Computed values

Formula; Symmetry; System; Method; Remark; ΔHf [eV atom⁻¹]
Nb2NiRu; P4/mmm; 1 + 1 superlattice; PBEsol; -; -0.18
VCrW6; Pmmm; 1 + 1 superlattice; AM05; doubtful: it includes the strain energy of another functional's geometry; 0.00